Ba2Cu6P3 in P-62m, (10-10) surface, 6.7 Å film; BEEF-vdW (remark: doubtful: it includes the strain energy of another functional's geometry); E_surf 0.6 J m-2
PdAu3Al in C2/m, (001) surface, 18.4 Å film; DFT-PBEsol; E_surf 1.4 J m-2
(100)-oriented Sn₂MnTe₄ surface in C2/m, no. 12, 13.5 Å thick; DFT-HSE06 (remark: doubtful: it includes the strain energy of another functional's geometry); E_surf 0.2 J m-2
(010)-oriented HgN₂ surface in C2/m, no. 12, 8.7 Å thick; DFT (LDA) (remark: doubtful: it includes the strain energy of another functional's geometry); E_surf 0.1 J m-2
(110)-oriented PtGaAl₄ surface in I4₁/amd, no. 141, 4.2 Å thick; DFT-PBEsol; E_surf 1.3 J m-2
(11-20)-oriented CsHSe surface in R3m, no. 160, 11.2 Å thick; DFT-PBEsol; E_surf 0.1 J m-2
(11-20)-oriented Au₂SnBi surface in P-6m2, no. 187, 4.5 Å thick; DFT-PBEsol; E_surf 0.6 J m-2
(100)-oriented TaNbIn surface in I4mm, no. 107, 8.7 Å thick; DFT-PBEsol; E_surf 2.4 J m-2
(010)-oriented BaCu₂Al surface in Pmmn, no. 59, 6.9 Å thick; vdW-DF2; E_surf 0.8 J m-2
(001)-oriented La₂GaTe surface in Cmcm, no. 63, 8.7 Å thick; DFT-HSE06 (remark: doubtful: it includes the strain energy of another functional's geometry); E_surf 0.9 J m-2
(11-20)-oriented La₆RhCo₂ surface in P-31m, no. 162, 3.5 Å thick; DFT-r2SCAN; E_surf 0.9 J m-2
(001)-oriented ZrTiSn surface in P4/nmm, no. 129, 7.7 Å thick; DFT-r2SCAN; E_surf 1.3 J m-2
(100)-oriented europium dicarbide surface in I4/mmm, no. 139, 9.5 Å thick; DFT-HSE06 (remark: doubtful: it includes the strain energy of another functional's geometry); E_surf 0.9 J m-2
(010)-oriented CuZn₃Ga surface in Cmcm, no. 63, 5.7 Å thick; DFT-PBEsol; E_surf 1.1 J m-2
Ta8Pt in I4/mmm, (100) surface, 14.4 Å film; DFT-r2SCAN; E_surf 3.3 J m-2
(10-11)-oriented barium disilicide surface in P6/mmm, no. 191, 8.7 Å thick; DFT-HSE06 (remark: doubtful: it includes the strain energy of another functional's geometry); E_surf 0.4 J m-2
(001)-oriented pseudobrookite-type Sc₂TiO₅ surface, 20.0 Å thick; DFT (LDA) (remark: doubtful: it includes the strain energy of another functional's geometry); E_surf 1.2 J m-2
(101)-oriented Co₈Sn surface in I4/mmm, no. 139, 9.7 Å thick; r²SCAN+rVV10 (remark: doubtful: it includes the strain energy of another functional's geometry); E_surf 2.4 J m-2
(010)-oriented Mg₂ZnTe₃ surface in Cc, no. 9, 13.4 Å thick; rev-vdW-DF2 (remark: doubtful: it includes the strain energy of another functional's geometry); E_surf 0.4 J m-2
(100)-oriented Ni₅In surface in Cmmm, no. 65, 7.3 Å thick; DFT-r2SCAN (remark: doubtful); E_surf 2.0 J m-2
(100)-oriented Ag₇Cu surface in Cmmm, no. 65, 11.7 Å thick; DFT-PBEsol; E_surf 1.2 J m-2
(100)-oriented BaPdSiGe₂ surface in I4mm, no. 107, 9.0 Å thick; DFT-HSE06 (remark: doubtful: it includes the strain energy of another functional's geometry); E_surf 0.8 J m-2
Ti2GaC in R3m, (11-20) surface, 4.6 Å film; DFT-r2SCAN; E_surf 2.4 J m-2
(001)-oriented BaMg₂Au surface in Cmcm, no. 63, 8.4 Å thick; DFT-HSE06 (remark: doubtful: it includes the strain energy of another functional's geometry); E_surf 0.7 J m-2
FeCoGa in I4mm, (100) surface, 7.1 Å film; DFT-HSE06 (remark: doubtful: it includes the strain energy of another functional's geometry); E_surf 1.6 J m-2
(10-10)-oriented Sc₄Rh₂AuCu surface in R-3m, no. 166, 5.3 Å thick; DFT-HSE06 (remark: doubtful: it includes the strain energy of another functional's geometry); E_surf 1.5 J m-2
(11-20)-oriented ZnMoN₂ surface in P6₃/mmc, no. 194, 7.2 Å thick; MACE-MPA-0 (machine-learned potential); E_surf 1.3 J m-2
B2 HfRu in Pm-3m, (110) surface, 18.1 Å film; DFT-r2SCAN; E_surf 2.6 J m-2
MgPb2S2Se in P3m1, (11-20) surface, 8.1 Å film; WC (remark: doubtful: it includes the strain energy of another functional's geometry); E_surf 0.5 J m-2
Sr2FeO3 in Immm, (010) surface, 7.6 Å film; r²SCAN+rVV10; E_surf 1.2 J m-2
(001)-oriented Ir₂Pt surface in Cmcm, no. 63, 9.6 Å thick; DFT-r2SCAN; E_surf 2.7 J m-2
(001)-oriented SrPd₄Si₂ surface in P4₂/mnm, no. 136, 3.8 Å thick; DFT (LDA) (remark: doubtful: it includes the strain energy of another functional's geometry); E_surf 1.7 J m-2